DFT results

Calculations on the aqueous cleavage of the Si-Cl bond of SiCl3-Cl by acid hydrolysis with H3O⁺ (3 further explicit waters, etchant at 1 mol/L, associative path) with DLPNO-CCSD(T)/CBS//B3LYP-D4 plus ωB97M-V/SMD solvation (remark: this method missed its lab check; probably too high, as the hydronium must stay beside the bond) yield a complexation free energy at 25 °C (reactant complex minus separated reactants) of 54.0 kJ mol⁻¹, a free energy of the Si–O bond-forming transition state TS1 relative to the isolated reactants at 25 °C of 87.9 kJ mol⁻¹, a Gibbs free energy of the intermediate (adduct) relative to the separated reactants at 25 °C of 72.0 kJ mol⁻¹, a relative Gibbs energy of TS2 at 25 °C (Si-Cl cleavage and 2 H transfers, separated reactants set to zero) of 90.3 kJ mol⁻¹ and a ΔG$_{PC}$ relative to isolated reactants (T = 25 °C) of 33.1 kJ mol⁻¹.
Calculations on Ruddlesden-Popper Sr5Ti4O13 ((001) film at -2% biaxial strain, space group Ccce, the ideal Ruddlesden-Popper cell's axes a ≤ b, single domain at 0 K and fixed strain) with r2SCAN+rVV10 with PBEsol's Born charges and ε∞ (remark: this method missed its lab check) yield a large-signal ε$_{r}$ (E ⊥ film plane, ±1 MV/cm) of 71.2, an electric-field-induced polarisation normal to the film plane at 1 MV/cm of 6.22 μC/cm2 and a dielectric energy storage density under a field of 1 MV/cm perpendicular to the film of 3.07 J/cm³.
Calculations on an O atom (bonded to 3 Ga at 1.83 to 1.95 Å) in amorphous In-Ga-Zn-O (In:Ga:Zn = 1:2:1) (melt-quench model no. 2, without defects) with r2SCAN with semicore states (remark: such values missed their lab check; a learned potential made the glass) yield a ¹⁷O quadrupolar coupling constant C_Q of 5.01 MHz.
With ωB97M-V//ωB97X-D3(BJ), we obtain for the dissociation of an isolated SiCl(OH) molecule into Si(OH) and Cl⁻ upon capture of a free electron (remark: not checked against measurements) a thermochemical threshold E$_{th}$(0 K) of 1.16 eV.
Calculations on a shorted capacitor of tetragonal (P4mm) BaTiO3 (001) between SrO-ended SrRuO3(001) electrodes (21 cation planes thick, ending in TiO2, cubic perovskite SrRuO3 strained to fit the film, abrupt single-domain model, planes counted from the interface that the polarization points away from) with r2SCAN+rVV10 (remark: not checked against measurements) yield a Bader charge averaged over the cations in cation plane 7 of 2.30 e, a Bader charge averaged over the cations in cation plane 8 of 1.56 e, a Bader charge averaged over the cations in cation plane 9 of 2.30 e, a Bader charge averaged over the cations in cation plane 10 of 1.56 e, a Bader charge averaged over the cations in cation plane 11 of 2.30 e and a Bader charge averaged over the cations in cation plane 12 of 1.56 e.
With HSE06 on r2SCAN geometries, we obtain for an O atom (of a hydroxyl; neighbours In at 2.15 Å (which has 5 O), In at 2.19 Å (5 O); H at 0.982 Å; 0.98 Å from the defect) at interstitial H (charge -1; as a hydroxyl; nearest metals In at 2.7 Å, In at 2.7 Å, In at 2.7 Å, Ga at 2.8 Å and In at 3.2 Å) in amorphous InGaO_x (In/Ga = 3/1) (remark: such values missed their lab check; a learned potential made the glass; metals trap two of the electrons, and in HSE06 such forms are almost never as stable as charge +1; includes a lasting rearrangement of the glass) a ¹⁷O quadrupolar coupling constant C_Q of -5.78 MHz and an EFG asymmetry parameter η of 0.29.
Calculations on gaseous GaMe(NEt2) (name: (diethylamido)(methyl)gallium) with ωB97M-V without VV10//ωB97X-D3(BJ) yield a dipole moment of 0.43 D.
Calculations on the reaction Hf* + 4 F* + Hhfac(g) → Hf vacancy + HfF3(hfac)(g) + HF(g) at a top Hf atom (originally bonded to already come out onto the surface, 6.3 Å from its site, and has 6 F) on fluorinated m-HfO$_{2}$($\bar{1}$11), F areal density 18.3 × 10¹⁴ cm⁻² (rebuilt surface, 1.31 nm² simulation cell) with r2SCAN+rVV10 (remark: this method missed its lab check on which materials etch; the surface has many rebuilt forms, and lower ones may exist; the surface is metastable, as it has a lower form) yield a total reaction energy per atom removed of 2.72 eV.
With DFT-PBEsol, we obtain for randomly distributed Zr_Al substitutional defects in zirconium trialuminide (Al$_{3}$Zr) (No. 139) (Al3Zr-type structure, defects on 4% of Al positions, 2.9 per 100 lattice sites overall) a typical Zr–Zr nearest-neighbor distance of 3.96 Å, a typical shortest Zr–Al distance for each Zr atom of 2.83 Å and a typical Al–Al nearest-neighbor distance of 2.83 Å.
With ωB97M-V//ωB97X-D3(BJ), we obtain for gaseous AlH2I (name: dihydridoiodoaluminium) (remark: not checked against measurements) a vertical EA of 0.24 eV, an AEA of 0.78 eV and a first VDE of the corresponding monoanion of 1.62 eV.
With DFT-PBEsol, we obtain for W_5 cluster on the clean Ti-terminated TiN(111) surface (lowest-energy isomer identified, without surface reaction) (remark: the same calculation in r2SCAN+rVV10 missed its lab check; includes a change of the slab's own moment; the program warned about an electronic state; the slab's magnetism may be an artefact) a per-atom dissociation energy of the supported cluster into isolated adatoms of 1.32 eV and a reaction energy for cluster(N) → cluster(N−1) + isolated adatom, all adsorbed of 1.37 eV.
With B2GP-PLYP-D3(BJ)//ωB97X-D3(BJ), we obtain for gaseous MoCl5(SMe2)⁺ (singlet, cation of: pentachloro(dimethyl sulfide)molybdenum) (remark: a ground state's spin is unsure) a triplet energy relative to the singlet (without ZPE) of 0.73 eV.
With ωB97M-V//r2SCAN+rVV10, we obtain for H$_{2}$S adsorbate on a clean TiO$_{2}$(001) substrate (anatase phase) (coverage 0.78 per nm², reacted: split into SH (on Ti) and H (on O), 1 S-H bond opened) (remark: not checked against measurements; the real surface's reconstruction is left out; other products may be lower) an E$_{ads}$ for reactive adsorption from the gas phase (negative if exothermic) of -1.57 eV.
With r2SCAN-D4//ωB97X-D3(BJ), we obtain for the reaction TaF(OH)(g) + e⁻ → TaF⁺(g) + OH(g) + 2e⁻ (remark: not checked against measurements; a ground state's spin is unsure) a thermochemical threshold E$_{th}$(0 K) of 13.14 eV.
With r2SCAN+rVV10, we obtain for the etch step (*Si)(*SiH)2SiF + HF(g) + H2O(g) → (*SiH)2SiF2 + *SiH + H2O(g) (HF breaking the Si-Si back bond, with H2O as the proton's relay) on Si(110):H (1 H per top Si) (in-plane cell area of 1.25 nm²) (remark: its k-points omit Γ, so the gap may be too wide) a highest occupied orbital energy of the initial slab on the absolute vacuum scale of -5.45 eV, a vacuum-referenced lowest unoccupied eigenvalue of the slab prior to the step of -3.37 eV, a slab HOMO energy vs. vacuum after reaction, with any gas-phase product removed of -5.69 eV and an E$_{LUMO}$ − E$_{vac}$ of the slab (after the step, any gaseous product desorbed) of -3.58 eV.
With ωB97M-V//ωB97X-D3(BJ), we obtain for the gas-phase ion-pair formation e⁻ + Zn(NMe2)2 → Zn(NMe2)⁺ + NMe2⁻ + e⁻ (remark: not checked against measurements) a thermochemical threshold E$_{th}$(0 K) of 9.77 eV.